With r2SCAN with HSE06 band edges, we obtain for largely disordered Al3Ni on amorphous Al2O3 (remark: a learned potential made the glass; doubtful) an E_F − E_v at the interface of 4.929 eV.
With HSE06+SOC, we obtain for GaAs1−xSbx (x = 0.375)/InxGa1−xAs (x = 0.6875) (substrate: InP(001)) a barrier height for electrons going from GaAs0.625Sb0.375 to In0.6875Ga0.3125As of -0.456 eV, a barrier height for holes going from GaAs0.625Sb0.375 to In0.6875Ga0.3125As of 0.297 eV, a computed band gap E_g of GaAs0.625Sb0.375 of 0.637 eV and a computed band gap E_g of In0.6875Ga0.3125As of 0.477 eV.
With r2SCAN+rVV10, we obtain for the Ru(0001)/Ta-terminated TaN(10−12) (tungsten carbide structure) interface a work of separation of 4.89 J m-2, a min(W_sep, 2γ_metal) of 4.89 J m-2, a wetting angle of 59 ° and an interface distance d_int of 1.76 angstrom.
With r2SCAN+rVV10, we obtain for P-43m Cu3TaS4(110) on R3c BiFeO3(11-20) a minimum atom–atom distance between film and substrate of 1.89 angstrom.
Calculations on crystalline Nb3Ru on amorphous HfO2 with 2 O/nm² between them with DFT (r2SCAN) (remark: a learned potential made the glass) yield an electrode work function (WF) after interface cleavage of 4.699 eV and an unrelaxed work of adhesion of 3.198 J m-2.
With DFT (r2SCAN), we obtain for Cu3Al on amorphous ZrO2 (remark: a learned potential made the glass) an electrode work function (WF) after interface cleavage of 4.270 eV and an unrelaxed work of adhesion of 1.506 J m-2.
Calculations on Ag(111) on PdSi(011) (MnP structure) with r2SCAN+rVV10 yield a work of separation of 2.19 J m-2, a min(W_sep, 2γ_metal) of 2.19 J m-2, a wetting angle of 40 ° and an interface distance d_int of 1.89 angstrom.
Calculations on AlAs0.125P0.375Sb0.5/Zn0.875Cd0.125S0.5Te0.5 on InP(110) with HSE06+SOC (remark: this method failed a lab check: barrier for electrons) yield a barrier height for electrons going from AlAs0.125P0.375Sb0.5 to Zn0.875Cd0.125S0.5Te0.5 of -0.180 eV.
Calculations on an a-SiO2/mostly crystalline HfO2 interface with a 75/25 Na/Tb mixed-oxide layer with DFT (r2SCAN) (remark: a learned potential made the glass) yield a shift in threshold voltage of -1.317 V, an extra thickness of 1.817 angstrom and an energy relative to the crystalline oxide, normalised per cation of -1.017 eV.
With DFT (r2SCAN), we obtain for a Ni2P/InAlAs2(001) stack an interfacial energy per unit area (γ_int) of 0.85 J m-2.
Calculations on WB2 on AlGaN2(0001) with r2SCAN with HSE06 band edges (remark: this method failed its lab check) yield an E_c − E_F at the interface of 2.21 eV and an E_F − E_v at the interface of 1.97 eV.
Calculations on the orthorhombic CrB(111)/cubic GaP(110) contact with r2SCAN+rVV10 with HSE06 band edges (remark: this method failed a lab check: a barrier's change between two metals on one substrate) yield an E_c − E_F at the interface of 0.88 eV and an E_F − E_v at the interface of 1.34 eV.
With r2SCAN+rVV10, we obtain for a tetragonal W5Si3(110)/cubic Th3Sb4(110) stack (remark: this method failed a lab check: work of separation) a work of separation of 2.21 J m-2.
Calculations on the a-Ga0.9Er0.1O1.09N0.27–GaN interface with DFT (r2SCAN) (remark: a learned potential made the glass) yield a dielectric film density of 5.572 g/cc and an ε_∞ of the gate dielectric of 3.876.
Calculations on Y2In on c-BN(001) with r2SCAN with HSE06 band edges (remark: this method failed its lab check) yield an E_c − E_F at the interface of 3.28 eV and an E_F − E_v at the interface of 2.51 eV.
With r2SCAN+rVV10, we obtain for a cubic TaN(100)/tetragonal ZrS(001) stack a work of separation of 1.30 J m-2, a minimum atom–atom distance between film and substrate of 2.14 angstrom and a work function difference (TaN minus ZrS) of -0.57 eV.